[HSE06 ΔSCF on r2SCAN+rVV10 geometries] a-SiO2 with OH coverage of 4.1 nm⁻², Cl atom (in a molecule with no bond to the surface; bonded to Hf) of intact adsorbed HfCp2Cl2, coverage 0.69 per nm² (remark: not checked against measurements; one small patch, and a learned potential made the glass; the surface is metastable, as it has a lower form): core-level Cl 2p3/2 binding-energy shift (relative to Cl bonded to Hf in gaseous HfCp2Cl2) = -0.15 eV
[PBEsol ΔSCF on r2SCAN+rVV10 geometries] clean Mo(110), Cl atom (in Cl3Ta; bonded to Ta, and to Mo of the surface) of reacted TaCl5 (split into Cl3Ta (on Mo) and 2 × Cl (on Mo)), coverage 0.89 per nm² (remark: not checked against measurements; other products may be lower): core-level Cl 2p3/2 binding-energy shift (relative to Cl bonded to Ta in gaseous TaCl5, the mean over its unlike such atoms, after adding the adsorbate-free surface's work function) = -1.85 eV
[PBEsol ΔSCF on r2SCAN+rVV10 geometries] clean Cu(111), Cl atom (bonded to Mo) of intact adsorbed MoCl5, coverage 1.14 per nm² (remark: not checked against measurements; a charge-transfer final state, so the main line may lie higher; may include a change of magnetic state): core-level Cl 2p3/2 binding-energy shift (relative to Cl bonded to H in gaseous HCl, after adding the adsorbate-free surface's work function) = -5.03 eV
[PBEsol ΔSCF on r2SCAN+rVV10 geometries] (0001)-oriented α-Al2O3 with its surface hydroxylated to 15.3 bridging OH per nm², Cl atom (in Cl3Zr; bonded to Zr; accepting an H bond from O; Cl-Zr 2.42 Å; one of 2 alike) of the adsorbed product of the step O-H* + ZrCl4 → O-ZrCl3* + HCl, coverage 0.73 per nm² (remark: not checked against measurements; the product may have lower forms): core-level Cl 2p3/2 binding-energy shift (relative to Cl bonded to Zr in gaseous ZrCl4) = -3.19 eV
[HSE06 ΔSCF on r2SCAN+rVV10 geometries] pristine p(2×2)-reconstructed Si(100) with buckled dimers, Cl atom (in Cl2MoO; bonded to Mo; Cl-Mo 2.23 Å) of reacted MoOCl4 (split into Cl2MoO (on Si) and 2 × Cl (on Si)), coverage 0.85 per nm² (remark: not checked against measurements; other products may be lower; less sure, as electrons probably drifted into a level that the hole pulls down): core-level Cl 2p3/2 binding-energy shift (relative to Cl bonded to Mo in gaseous MoOCl4) = -1.90 eV
[RPBE ΔSCF on r2SCAN+rVV10 geometries] clean Ru(0001), Cl atom (bonded to Mo, and to 2 Ru of the surface; one of 2 alike) of intact adsorbed MoO2Cl2, coverage 0.99 per nm² (remark: not checked against measurements; partly dissociated, with a bond stretched by over 18%; at best metastable, as a reacted form is lower): core-level Cl 2p3/2 binding-energy shift (relative to Cl bonded to Mo in gaseous MoO2Cl2, after adding the adsorbate-free surface's work function) = -2.78 eV
[HSE06 ΔSCF on r2SCAN+rVV10 geometries] a-HfO2 with OH coverage of 6.7 nm⁻², Cl atom (in ClOS; bonded to S; accepting an H bond from O) of reacted SOCl2 (split into ClO2S (with O from the slab, on Hf) and Cl (on Hf)), coverage 0.84 per nm² (remark: not checked against measurements; one small patch, and a learned potential made the glass; other products may be lower): core-level Cl 2p3/2 binding-energy shift (relative to Cl bonded to S in gaseous SOCl2) = -3.57 eV